DFT results

## tetragonal AlCu4Y5(101) surface in P4/mmm, 10.1 Å thick film
SG4 results
calculated band gap Eg: 0.00 eV